Calculated properties

At the r²SCAN+rVV10 level, MgTi<sub>2</sub>CN<sub>2</sub> [P-3m1] shows a volume of 9.9 Å³/atom. According to r²SCAN+rVV10, BaPb(CO3)2 [P-1] has a volume of 14.4 Å³/atom. At the r²SCAN level, TiMn<sub>2</sub>Pt<sub>3</sub>Sb<sub>3</sub> (titanium manganese platinum antimonide) [C222] shows a density of 10.17 g/cm³, an energy above competing phases of 0 meV/atom, a cohesive energy of 4.69 eV/atom and a states at Fermi level of 0.17 per eV per atom. According to r²SCAN+U, AgMoF<sub>8</sub> (silver molybdenum fluoride) [P2<sub>1</sub>] has a density of 3.55 g/cm³ and an energy above competing phases of 36 meV/atom. According to GGA-PBE, BiSI [Pnma] has a density of 5.80 g/cm³, an energy above competing phases of 1 meV/atom and a cohesive energy of 2.72 eV/atom. When it is measured, the density is 6.75 g/cm³ (paraelectric phase I, X-ray density). According to r²SCAN, LiAlHf<sub>2</sub>N<sub>4</sub> (lithium aluminum hafnium nitride) [I-4m2] (no spin) has an energy of formation of -1.51 eV/atom. According to HSE06, BiMnO2(OH) [Cc] has a mean altermagnetic splitting in HSE06 of 0.058 eV. According to an independent-particle absorption spectrum with spin-orbit coupling (PBE, with HSE06's shift), LaLuS3 [Cmcm] (gap: HSE06, wavelength: 589, thickness: 500) has a computed height of the onset of absorption above the band gap with spin-orbit coupling of 1.08 eV, a spread of the onset of absorption between polarisations with spin-orbit coupling of 0.06 eV, an absorption coefficient at 589 nm with spin-orbit coupling of 0.05 per μm, a limiting solar efficiency of a film 500 nm thick with spin-orbit coupling of 6.8 %, a refractive index at 589 nm with spin-orbit coupling of 2.84 and a birefringence at 589 nm with spin-orbit coupling of 0.096. According to r²SCAN, the U-Ru-Ir compound URuIr<sub>2</sub> [P4/mmm] has a volume of 16.0 Å³/atom. According to r²SCAN+U, CoSbF<sub>6</sub> [R-3] has a net moment of 0.00 μB/atom. According to HSEsol, MgAl<sub>2</sub>Se<sub>4</sub> (magnesium aluminum selenide) [P-3m1] has an energy of formation of -1.10 eV/atom. At the r²SCAN level, the Mn-Zn-Al compound Mn<sub>2</sub>ZnAl [Fm-3m] shows a density of 5.96 g/cm³, a cohesive energy of 3.05 eV/atom and a states at Fermi level of 0.501 per eV per atom. According to GGA-PBE, manganese tetraboride [P2<sub>1</sub>/c] has a density of 4.52 g/cm³, an energy above competing phases of -71 meV/atom, a cohesive energy of 6.07 eV/atom and a states at Fermi level of 0.03 per eV per atom. Experiment gives MnB4 (monoclinic) a density of 4.45 g/cm³ (theoretical density). According to r²SCAN+U, barium cobalt orthosilicate [P6<sub>3</sub>] (remark: the magnetic order is undecided) has a net moment of 0.00 μB/atom. At the r²SCAN level, ScPtAs (scandium platinum arsenide) [F-43m] (no spin) shows a volume of 19.2 Å³/atom. At the r²SCAN level, the Co-Ni-Be compound CoNiBe<sub>2</sub> [Fm-3m] shows an energy of formation of -0.35 eV/atom.